First-principles data

Within evGW0@r2SCAN, H4PbNCl3 (space group R3) (at 12 GPa) is found to have a calculated minimum direct band gap of 5.402 eV.

ordered SnS$_{0.25}$Se$_{0.75}$ (space group R-3m) was studied in vdW-DF-C09, where its minimum optical phonon frequency ω$_{min}$ at the Γ point (imaginary modes negative) equals 38.48 cm⁻¹.

Within r2SCAN, Ba$_2$TaSnO$_6$ (space group P4/mmm) (ε = +1.5% along [110], all other strain components zero) (remark: without LO-TO splitting) is found to have a top zone-centre optical mode of 640 cm⁻¹.

Within PET-OMAD-S (machine-learned potential), BaCu4As2 (space group Cmmm) (+2.4% biaxial strain in the (100) plane) is found to have an energy relative to the unstrained structure of 8.252 meV per atom and an average of the two in-plane principal stresses (tension taken as positive) of 3.031 GPa.

Pb$_3$ZnSTe$_2$Se (space group Pm) was studied in PBEsol, where its volume equals 30 Å^3/atom.

Within WC, Cs$_2$SnCl$_3$I (space group I4mm) is found to have a hole effective mass (harmonic mean over directions) of 0.236 m0.

Within r2SCAN+D3(BJ), MoReS$_3$Se (space group P3m1) is found to have a formation energy from the elements of -0.7 eV/atom.

BaSnF6 (space group R-3m) was studied in PBEsol+D3, where its volume equals 15 Å^3/atom.

Ca$_2$HfZrSbP$_3$ (space group Pm) ((001) plane strained biaxially by +0.5%) was studied in vdW-DF3-opt2, where its mean density of states in a window of roughly ±0.2 eV centred on E$_F$ equals 0.179 states/eV per atom.

Within PET-MAD-S 1.6 (machine-learned potential), BaZn$_2$SiGe (space group Imm2) is found to have a formation energy from the elements of -0.3 eV/atom.

MgLa$_2$ZrO$_6$ (space group C2/m) was studied in PBEsol, where its bulk elastic modulus equals 142 GPa.

CoGaGe (space group F-43m) was studied in HISS, where its minimum optical phonon frequency ω$_{min}$ at the Γ point (imaginary modes negative) equals 186.4 cm⁻¹.